Simulation summary

Formula	Case	Theory	Remark	Result
a free-standing (101) film of 8 cation layers cut from polar orthorhombic (Pca21) HfO2	polar axis c, with 3 × (O replaced by NH) on each face per 36 Å² cell	one-shot HSE06 on r²SCAN+rVV10 orbitals and geometries	not checked against measurements; includes the effect of the field from its faces' net charge; it may have no barrier to the lower form; only metastable	excess energy normalised to surface area, averaged over both sides, taking the crystal and free NH3 and H2O at 0 K as zero 3.020 J/m2; relative energy (references: monoclinic P21/c bulk, free NH3 and free H2O, 0 K) 929.5 meV per cation; ΔE per O → NH substitution vs. the bare slab (NH3 in, H2O out, negative if favorable) 0.825 eV
a free-standing (001) film of 4 cation layers cut from non-polar orthorhombic (Pbcn) ZrO2	indexed on a 5.0 × 5.6 × 5.2 Å cell, bare	LDA on r²SCAN+rVV10 geometries	not checked against measurements; the Pbcn crystal isn't quite a minimum; the film left that phase as it relaxed, and what it became depends on the search	surface excess energy per unit area relative to the parent crystal, averaged over both sides 1.579 J/m2; energy above the bulk monoclinic (P21/c) polymorph 893.9 meV per cation; absolute difference in E_vac between the top and bottom surfaces 0.00 eV
substrate-free Hf0.5Zr0.5O2 film with a thickness of 4 cation layers, cut parallel to the (001) plane of the polar Pca21 crystal	polar axis c, Hf and Zr in alternate planes, in-plane lattice relaxed, with areas as cut, bare, faces named by its polarization as cut	PBEsol on r²SCAN+rVV10 geometries	not checked against measurements; the film left that phase as it relaxed, and what it became depends on the search	surface excess energy per unit area relative to the parent crystal, averaged over both sides 0.885 J/m2; energy above the bulk monoclinic (P21/c) polymorph 420.9 meV per cation; vacuum level difference between the polar faces (positive minus negative) 0.00 eV
a free-standing (100) film of 2 cation layers cut from brookite (Pbca) TiO2	indexed on a 9.2 × 5.4 × 5.1 Å cell, bare	LDA on r²SCAN+rVV10 geometries	not checked against measurements; the film left that phase as it relaxed, and what it became depends on the search	surface excess energy per unit area relative to the parent crystal, averaged over both sides 0.918 J/m2; absolute difference in E_vac between the top and bottom surfaces 0.00 eV